{"compound": "Na2PdCl6", "space_group": "R-3", "method": "TASK", "electron band mass [m₀]": 2.33}